First-principles data

TiSi2 (Fddd, no. 70), bound N–vacancy pair, with the vacancy on the Ti site,; PBEsol on rescaled r²SCAN geometries (remark: not checked against measurements); log10 of the vacancies per host atom needed to trap half of the N (100 °C): -8.9; log10 of the vacancies per host atom needed to trap half of the N (400 °C): -5.3; log10 of the vacancies per host atom needed to trap half of the N (800 °C): -3.6
gas-phase oxidative addition Rh(acac)(cod) + NH3 → RhH(acac)(NH2)(cod), acac: acetylacetonate, cod: 1,5-cyclooctadiene; PW6B95-D3(BJ)//ωB97X-D3(BJ) (remark: the same calculation in ωB97M-V missed its lab check on transition metals' reaction enthalpies; a species has a lower, rearranged form); reaction enthalpy at 298 K: 128.5 kJ/mol
adsorbate-free Ru (0001) facet, surface Ru atom (bonded to 9 Ru, and to In of the adsorbate; level with the adsorbate-free surface's top heavy atom; one of 3 alike) beside the adsorbed product of the step InMe3 → InMe2* + Me*, coverage 0.99 per nm²; r²SCAN+rVV10 (remark: the product may have lower forms); shortest bond length Ru-Ru: 2.58 Å; longest bond length Ru-Ru: 2.73 Å; bond length Ru-In (to the adsorbate): 2.78 Å
SiN:H (amorphous, H content 20 at.%, model Si44N62H26), over 5 cells of 132 atoms; r²SCAN+rVV10 (remark: the glass is a bond-switching model); density: 2.52 g/cm³
beta-Si3N4, substitutional S on the N site, charge +1, on the N site with 3 Si at 1.73 Å, atom: N with 3 Si at 1.69 to 1.74 Å, 2.9 Å from the defect; PBEsol ΔSCF on r²SCAN geometries (remark: such values missed their lab check); core-level N 1s binding-energy shift (relative to the same site in the perfect crystal): 0.64 eV; core-level N 1s binding-energy shift (relative to the mean over N's sites in the perfect crystal): 0.73 eV
wurtzite GaN with Zn on 4.17% of the cation sites and Si on 4.17% of the cation sites, stress-free, one quasi-random Ga44Zn2Si2N48 cell; HSE (remark: this method missed its lab check); calculated band gap (counting any defect levels): 3.1 eV
Ge(110) covered with hydrogen except at the reacting site, band of the bend of GeH bonded to three Ge (2 modes per cell) at the reacting site before the step PH3(g) → PH2* + H* (at two bonded surface atoms (bare Ge and bare Ge)), 1.4 nm² cell; rev-vdW-DF2 (remark: not checked against measurements); infrared intensity (per cell, field normal to the surface): 1.7 km/mol
HCl adsorbed on 4H-SiC(0001) with monolayer OH termination of the top Si atoms, coverage 1.02 per nm², intact; rev-vdW-DF2//r²SCAN+rVV10 (remark: not checked against measurements; an idealized termination); adsorption energy (negative if bound): -0.29 eV
Si (001) (2×1 phase, H-capped elsewhere), band of the umbrella of GeH3 bonded to Ge (2 modes per cell) at the reacting site after the step Ge2H6(g) → GeH3* + GeH3* (at the two atoms of one dimer (bare Ge and bare Ge)), 2.4 nm² cell; rev-vdW-DF2 (remark: not checked against measurements; the product may have lower forms); infrared intensity (per cell, field normal to the surface): 170 km/mol
bare (111) face of copper, reaction C4H4N* + H2O → pyrrole + OH* at a full inhibitor layer of pyrrole (bound by pyrrole → C4H4N* + ½ H2; 4.0 per nm²), 1.48 nm² cell; r²SCAN+rVV10; zero-point correction to the transition-state energy (relative to the separated reactants): 0.00 eV
the gas-phase dissociative ionization e⁻ + InMeEt → InMe + C2H5⁺ + 2 e⁻; CCSD(T)//ωB97X-D3(BJ) (remark: not checked against measurements); thermochemical threshold energy at 0 K: 8.93 eV
the second intermediate in the aqueous cleavage of the Zr-O bond of Zr(OH)3-OZr(OH)3 (a cluster model of ZrO2) by HO2⁻ (keeping its O-O bond), 3 further explicit waters, etchant at 1 mol/L, a path on which the metal first binds the new group; at this point: with the bond whole and a new group other than water on the metal; B3LYP-D4/C-PCM; Zr-O distance (bond to the leaving group): 2.051 Å
In-Ga-Zn oxide (amorphous, 2:1:2 metal atomic ratio), O atom (bonded to 3 In; 3.98 Å from the defect) at an O vacancy (charge 0; the missing O was bonded to 3 In and 1 Ga; nearest metals Ga at 1.8 Å, In at 2.0 Å, In at 2.4 Å, In at 2.5 Å and Ga at 3.5 Å); r²SCAN (remark: such values missed their lab check; a learned potential made the glass); quadrupole coupling C_Q of ¹⁷O: 6.11 MHz; field-gradient asymmetry η: 0.19
bare W(110) versus amorphous Si3N4 with 4.3 NH2 and 4.3 NH per nm², initial uptake of HfCl4 after the inhibitor CF3COOH (100 Pa; a full layer wherever it stays), precursor at 10 Pa; transition-state theory on r²SCAN+rVV10 (no better than guessing on published processes) (remark: this method missed its lab check on sticking probabilities; first steps on ideal surfaces, not a film's selectivity; one patch of a glass that a learned potential made; the slab has a lower form; this approach missed its lab check on selectivity; uptake on Si3N4 is rough; uptake on W(110) is rough); log10 of the uptake rate on W(110) over that on Si3N4 (150 °C): 8.9; log10 of the uptake rate on W(110) over that on Si3N4 (250 °C): 7.3
ferromagnetic Ni(111) with one Ni atom at a depth of 4.0 Å replaced by S; rev-vdW-DF2 (remark: this method missed its lab check on pure metals); substitution energy (S taken from gaseous H2S minus H2, Ni returned to ferromagnetic solid Ni): 0.29 eV
InGaZnO4 in a low-density amorphous state at 4.75 g/cm³, O atom (bonded to 2 In and 1 Zn at 1.94 to 2.08 Å), defect-free, quenched sample 8; LAK on r²SCAN geometries (remark: such values missed their lab check; a learned potential made the glass); quadrupole coupling C_Q of ¹⁷O: 4.57 MHz
cubic CeO2, substitutional In on the Ce site; r²SCAN; distance from the In atom to its nearest neighbour, O (charge +2): 2.13 Å; displacement of the In atom from the lattice site (charge +2): 0.45 Å; distance from the In atom to its nearest neighbour, O (charge +1): 2.11 Å; displacement of the In atom from the lattice site (charge +1): 0.36 Å; distance from the In atom to its nearest neighbour, O (charge -1): 2.33 Å; displacement of the In atom from the lattice site (charge -1): 0.00 Å
D03 Cu3Al, r2SCAN structure; LAK + Boltzmann transport with a constant mean free path (remark: not checked against measurements; the lattice has imaginary phonons at 295 K in one or more functionals); transverse orbital magnetoresistance Δρ/ρ (averaged over three axes, with field times mean free path at 100 T nm): 0.74 %; transverse orbital magnetoresistance Δρ/ρ (averaged over three axes, with field times mean free path at 1000 T nm): 16 %; longitudinal orbital magnetoresistance Δρ/ρ (averaged over three axes, with field times mean free path at 100 T nm): 0.23 %; longitudinal orbital magnetoresistance Δρ/ρ (averaged over three axes, with field times mean free path at 1000 T nm): 7.3 %
atomic oxygen adsorbed on the GaAs(110) surface with one OH on each topmost Ga atom and one H on each topmost As atom, coverage 0.74 per nm²; r²SCAN+rVV10 (remark: not checked against measurements; the surface is metastable, as it has a lower form; at best metastable, as a reacted form is lower in r2SCAN+rVV10; a bond of the surface opens); adsorption energy (negative if bound): -4.43 eV; adsorption energy (against half a free O2 molecule): -1.59 eV
amorphous In-Zn oxide (In:Zn = 2:1), Zn atom (bonded to 4 O at 1.91 to 2.15 Å), defect-free, quenched sample 1; LAK on r²SCAN geometries (remark: such values missed their lab check; a learned potential made the glass); quadrupole coupling C_Q of ⁶⁷Zn: 25.8 MHz
polar orthorhombic (Pca21) Hf0.5Zr0.5O2 with In on 12.5% of the cation sites and compensating vacancies on 3.12% of the O sites, stress-free, one quasi-random Hf14Zr14In4O62 cell, single domain, axis 1 the long one and 3 along the polarization as counted from fluorite; r²SCAN+rVV10 (remark: not checked against measurements); elastic constant C44: 69 GPa; elastic constant C55: 56 GPa; elastic constant C66: 93 GPa
gaseous POCl, name: chlorooxophosphorus; PBE0-D3(BJ)//ωB97X-D3(BJ) (remark: not checked against measurements); vertical ionization energy: 11.13 eV; adiabatic ionization energy: 10.89 eV; vertical electron affinity: 1.14 eV; adiabatic electron affinity: 1.45 eV; anion vertical detachment energy: 1.76 eV
HfCl4 adsorbed on hydroxylated monoclinic HfO2(-111), with 2.3 terminal OH and 2.3 bridging OH per nm², coverage 0.76 per nm², intact; r²SCAN+rVV10 (remark: partly dissociated, with a bond stretched by over 18%; at best metastable, as a reacted form is lower in r2SCAN+rVV10; a bond of the surface opens); shortest bond from adsorbate Cl to surface Hf: 2.56 Å; shortest bond from adsorbate Hf to surface O: 2.01 Å; shortest hydrogen bond (O-H···Cl, from the surface's H to the acceptor): 2.30 Å; largest change in Hf-Cl bond length on adsorption: 0.492 Å
diamond (C), Cu on a lattice site, neutral, 3 unpaired electrons; r²SCAN + T-matrix (remark: not checked against measurements; leaves out scattering by the defect's spin or reorientation); resonant phonon-scattering frequency: 7.1 THz
ZnO, substitutional H on the O site, with the pure elements as reservoirs; rev-vdW-DF2 with HSE06 band edges (remark: not checked against measurements); formation energy with Fermi level in mid gap: 2.82 eV; most stable charge with Fermi level in mid gap: 1 e
α-cristobalite SiO2(101) with 4.9 single Si-OH groups per nm², reaction O-H* + Hf(OMe)4 → O-Hf(OMe)3* + MeOH (first ligand exchange), 1.63 nm² cell; HSE06-D3(BJ)//r²SCAN+rVV10 (remark: not checked against measurements); adsorption energy before reaction (negative if bound): -1.39 eV; reaction energy (from the separated reactants to the separated products): -1.20 eV; reaction energy (from the separated reactants to the adsorbed products, before desorption): -1.97 eV; desorption energy of the gaseous product: 0.78 eV
gas-phase dissociative ionization e⁻ + BMe2(OSiH3) → BMe2 + SiH3O⁺ (rearranged) + 2 e⁻; r²SCAN-D4//ωB97X-D3(BJ) (remark: not checked against measurements); thermochemical threshold energy at 0 K: 12.47 eV
electron-induced heterolytic dissociation SiH(SiH3)2 → SiH3SiH⁻ + SiH3⁺ in the gas phase; ωB97M-V//ωB97X-D3(BJ) (remark: not checked against measurements); thermochemical threshold energy at 0 K: 8.90 eV
GaN, substitutional B on the Ga site paired with substitutional B on the Ga site, in its lowest form at each charge; HSE (remark: not checked against measurements); relaxation volume (charge +1, Fermi level at the valence band top): -19.0 Å³; relaxation volume (charge +1, Fermi level at the conduction band bottom): -12.9 Å³; slope of the formation energy with tensile biaxial strain in the (001) plane (charge +1, Fermi level at the valence band top): 279 meV/%; slope of the formation energy with tensile strain under uniaxial stress along [100] (charge +1, Fermi level at the valence band top, minimum over orientations): 30 meV/%; slope of the formation energy with tensile strain under uniaxial stress along [100] (charge +1, Fermi level at the valence band top, maximum over orientations): 168 meV/%
the gas-phase reaction SbMe2(OiPr) → SbMe2 + OiPr; a collision-limit estimate on r²SCAN-D4//PBE0-D3(BJ) (remark: not checked against measurements); log10 of an upper bound on the high-pressure rate constant in s⁻¹ (200 °C): -11.7; log10 of an upper bound on the high-pressure rate constant in s⁻¹ (300 °C): -6.3; log10 of an upper bound on the high-pressure rate constant in s⁻¹ (400 °C): -2.5
Rh(111) surface reaction between an adsorbed hfac ligand and HCOOH* that produces H(hfac)* and HCOO*, Hhfac: hexafluoroacetylacetone (enol), hfac: hexafluoroacetylacetonate; harmonic transition-state theory on optB88-vdW//rev-vdW-DF2 (remark: the same calculation in rev-vdW-DF2 missed its lab check on barriers); log10 of the backward rate constant in s⁻¹ (300 °C, per site at unit coverages): 9.5
zinc-blende Si0.5Ge0.5, substitutional B on the Ge site paired with a H interstitial defect, an ordered alloy, in its lowest form at each charge; r²SCAN (remark: not checked against measurements); lowest principal value of the elastic dipole (positive if it expands the crystal) (charge 0): -7.3 eV; middle principal value of the elastic dipole (positive if it expands the crystal) (charge 0): -7.3 eV; highest principal value of the elastic dipole (positive if it expands the crystal) (charge 0): -1.0 eV